With PBEsol, we obtain for the (110) facet of V$_3$W$_6$Cr$_2$ (space group C2/m, monoclinic) (8.5 Å film) a work function φ of 4.65 eV.

Calculations on the (11-20) facet of Ru$_2$RhCoAl$_4$ (space group R3m, rhombohedral) (10.4 Å film) with r2SCAN yield a work function φ of 4.74 eV.

With PBEsol, we obtain for the (101) surface of CaCo2As2 (space group I4/mmm) (7.4 Å film) a work function φ of 4.51 eV.

With r2SCAN+SOC, we obtain for the (10-10) facet of Nb$_5$Mo$_4$ (space group P-3m1, trigonal) (7.8 Å film) a work function φ of 3.79 eV.

With r2SCAN+SOC, we obtain for the (101) facet of AgF$_2$ (space group I4/mcm, tetragonal) (8.6 Å film) a work function φ of 6.91 eV.

Calculations on the (110) facet of AgAl$_3$ (space group P4/nmm, tetragonal) (8.1 Å film) with PBEsol yield a work function φ of 4.50 eV.

With r2SCAN, we obtain for the (11-20) facet of La$_2$Au$_6$Al (space group P-3m1, trigonal) (6.3 Å film) a work function φ of 4.20 eV.

Calculations on the (010) surface of Pd5Ag (space group Cmmm) (11.7 Å film) with PBEsol yield a work function φ of 5.21 eV.

Calculations on the (010) surface of InSn3Bi (space group P21/m) (8.0 Å film) with HISS+SOC (remark: doubtful: the cells may differ in a second way, such as a distortion that only some of them made, so their differences needn't come from the stated change) yield a work function φ of 4.23 eV.

With TM, we obtain for the (110) facet of Ta$_3$Mo$_2$Fe (space group P4/mmm, tetragonal) (8.9 Å film) a work function φ of 4.73 eV.

Calculations on the (100) facet of Ni$_3$Al$_2$ (space group Fdd2, orthorhombic) (6.3 Å film) with r2SCAN (remark: doubtful: the cells may differ in a second way, such as a distortion that only some of them made, so their differences needn't come from the stated change) yield a work function φ of 4.82 eV.

Calculations on a (101) film of MnFe2Al3 (about 8 Å thick ({310} on the underlying cubic axes)) with r2SCAN (remark: doubtful) yield a work function φ of 3.99 eV.

With LDA, we obtain for the (110) facet of IrRhZnSn (space group F-43m, cubic) (6.6 Å film) a work function φ of 5.11 eV.

With PBEsol, we obtain for the (010) surface of CoCu3 (space group C2/m) (4.9 Å film) a work function φ of 4.52 eV.

Calculations on the (110) facet of Mg$_2$CuAl (space group P4mm, tetragonal) (8.5 Å film) with HSE06 (remark: doubtful) yield a work function φ of 3.85 eV.

Calculations on the (10-10) surface of Ta2Ni3Ge (space group P63/mmc) (8.4 Å film) with HSE12 yield a work function φ of 4.35 eV.

Calculations on the (11-20) facet of Sc$_2$In$_2$S (space group R-3m, rhombohedral) (3.5 Å film) with LDA yield a work function φ of 3.96 eV.

With SOGGA, we obtain for the (010) facet of In$_5$Se (space group Cm, monoclinic) (3.8 Å film) (remark: doubtful: the cells may differ in a second way, such as a distortion that only some of them made, so their differences needn't come from the stated change) a work function φ of 4.16 eV.

With r2SCAN, we obtain for the (10-10) facet of LaPdHg (space group P-62m, hexagonal) (13.4 Å film) a work function φ of 3.07 eV.

With r2SCAN, we obtain for the (100) facet of YPd$_2$Ga (space group Pnma, orthorhombic) (10.9 Å film) a work function φ of 4.33 eV.

Calculations on the (100) surface of Hf2PdCu2 (space group P4/mbm) (6.8 Å film) with vdW-DF-C09 yield a work function φ of 3.49 eV.

Calculations on the (100) facet of Hf$_2$TaMoSi$_2$ (space group Pmn2$_1$, orthorhombic) (3.5 Å film) with HSE06 yield a work function φ of 3.80 eV.

With HLE17, we obtain for the (110) facet of OsRuP$_4$ (space group P2/m, monoclinic) (5.0 Å film) (remark: doubtful) a work function φ of 5.69 eV.

Calculations on the (110) surface of TaNbNi (space group Fmmm) (4.2 Å film) with HSE06 yield a work function φ of 4.02 eV.